Computed values

F8 K1 Sn2 V1 (space group P-1) / r2SCAN+U+rVV10 / NV (300 K) 1.1e+21 cm^-3 / spacing between the uppermost valence band and the next one of like spin 0.17 eV / absolute VBM↑–VBM↓ separation 0.49 eV